Simulation summary

rev-vdW-DF2 gives a 6-atom Au cluster on α-cristobalite SiO2(101) with 2.4 OSiMe3 and 2.4 OH per nm² (lowest form found, unreacted with the surface) (remark: the same calculation in r2SCAN+rVV10 missed its lab check; may include a change of the surface itself; an atom lies within the surface; includes the cost of raising sunken adatoms to the surface) a cluster binding energy per atom vs. separated adatoms on the surface (positive = bound) of 1.71 eV and a binding energy of one atom to the rest of the adsorbed cluster, relative to an isolated adatom (positive if bound) of 2.89 eV.
DFT (PBEsol) gives a 4-atom Co cluster on β-Si3N4(10-10) with 4.5 NH2 and 4.5 NH per nm² (lowest form found, unreacted with the surface) (remark: the same calculation in r2SCAN+rVV10 missed its lab check; may include a change of the surface itself; an atom lies within the surface) a cluster binding energy per atom vs. separated adatoms on the surface (positive = bound) of 2.07 eV and a binding energy of one atom to the rest of the adsorbed cluster, relative to an isolated adatom (positive if bound) of 2.51 eV.
rev-vdW-DF2 gives a 4-atom Nb cluster on the bare, p(2×2)-reconstructed Ge(100) surface with buckled dimers (lowest-lying isomer found, unreacted with the support) (remark: the same calculation in r2SCAN+rVV10 missed its lab check; may include a change of the surface itself; an atom lies within the surface; the flat form isn't level) a cluster binding energy per atom vs. separated adatoms on the surface (positive = bound) of 0.43 eV and a binding energy of one atom to the rest of the adsorbed cluster, relative to an isolated adatom (positive if bound) of 0.91 eV.
r2SCAN+rVV10 gives a 2-atom W cluster on Mo(110), with half a layer of O in threefold hollows (2×1) (lowest form found, including any reaction with the surface) (remark: this method missed its lab check; it reacts with the surface, and a lower structure may well be missing) a cluster binding energy per atom vs. separated adatoms on the surface (positive = bound) of 1.12 eV, a per-atom energy with the bulk metal as zero of 1.43 eV and an energy released per atom on forming the adsorbed cluster from free gas-phase atoms (positive if exothermic) of 6.93 eV.
HSE06+D3(BJ)//r2SCAN+rVV10 predicts that rhenium cluster (n = 4) on a monolayer MoTe<sub>2</sub> support (lowest-lying isomer found, unreacted with the support) (remark: the same calculation in r2SCAN+rVV10 missed its lab check; an atom lies within the surface; includes the cost of raising sunken adatoms to the surface; rests on an intact structure that is metastable against reacting with the surface) has a cluster binding energy per atom vs. separated adatoms on the surface (positive = bound) of -1.25 eV.
r2SCAN+rVV10 predicts that a 5-atom Pd cluster on bare distorted cubic TaN(100) (lowest-lying isomer found, unreacted with the support) (remark: this method missed its lab check; rests on an intact structure that is metastable against reacting with the surface; the slab's magnetism may be an artefact; a soft, vacancy-free slab, unlike the real crystal) has a cluster binding energy per atom vs. separated adatoms on the surface (positive = bound) of 0.63 eV, a binding energy of one atom to the rest of the adsorbed cluster, relative to an isolated adatom (positive if bound) of 1.14 eV, an energy released per atom on forming the adsorbed cluster from free gas-phase atoms (positive if exothermic) of 3.96 eV and a fragmentation energy into adsorbed clusters of 3 and 2 atoms of 1.56 eV.
RPBE predicts that a 3-atom Au cluster on TiN(111), with a full layer of F in the places of the next N (lowest form found, unreacted with the surface) (remark: the same calculation in r2SCAN+rVV10 missed its lab check; the intact adatom is only metastable; rests on an intact structure that is metastable against reacting with the surface; an idealized termination) has a cluster binding energy per atom vs. separated adatoms on the surface (positive = bound) of 1.05 eV and a binding energy of one atom to the rest of the adsorbed cluster, relative to an isolated adatom (positive if bound) of 1.18 eV.
r2SCAN+rVV10 predicts that a 2-atom Nb cluster on the bare, p(2×2)-reconstructed Si(100) surface with buckled dimers (lowest-lying isomer found, unreacted with the support) (remark: this method missed its lab check; may include a change of the surface itself; the intact adatom is only metastable; rests on an intact structure that is metastable against reacting with the surface) has a cluster binding energy per atom vs. separated adatoms on the surface (positive = bound) of 0.03 eV and a binding energy of one atom to the rest of the adsorbed cluster, relative to an isolated adatom (positive if bound) of 0.06 eV.